Simulation summary

When a S-on-O substitution (S_O) (next to 1 Fe) in orthorhombic K2NaFeO3 (Cmme, orthorhombic) (substitution level 1/12) is calculated with rMS-RPBEl, the total spin moment m_s of the cell is 0.001 μ_B and the maximum site-projected spin moment is 3.777 μ_B.